* AuCuI2 [R3m]: PET-OMat-S (machine-learned potential) lowest q = 0 optical phonon frequency ν_opt (minus sign if imaginary) 19.42 cm⁻¹
* MoTi [Cmmm], [100], [010] shear strain component = +3.38%: PET-OMAD-S (machine-learned potential) lowest q = 0 optical phonon frequency ν_opt (minus sign if imaginary) 176.6 cm⁻¹
* rock-salt ZrN [Fm-3m], biaxially strained by +3% in the (001) plane: PBE lowest q = 0 optical phonon frequency ν_opt (minus sign if imaginary) 398.4 cm⁻¹
* Mg6Sb3As [R-3m]: MACE-MPA-0 (machine-learned potential) lowest q = 0 optical phonon frequency ν_opt (minus sign if imaginary) -48.89 cm⁻¹
* Ga2TeSe [R3m]: PBE+D4 lowest q = 0 optical phonon frequency ν_opt (minus sign if imaginary) 49.75 cm⁻¹
* TiGe2O6 [C2]: r2SCAN lowest q = 0 optical phonon frequency ν_opt (minus sign if imaginary) 97.49 cm⁻¹
* PbMgS2 [Pmmn], ε = +2% along [100], all other strain components zero: PBEsol lowest q = 0 optical phonon frequency ν_opt (minus sign if imaginary) -71.06 cm⁻¹, mean clamped-ion dielectric constant 9.547, long-wavelength index of refraction (isotropic average) 3.090
* MgZnO2 [P3m1], +3% uniaxial strain along [0001]: PBEsol lowest q = 0 optical phonon frequency ν_opt (minus sign if imaginary) 126.8 cm⁻¹, mean clamped-ion dielectric constant 3.817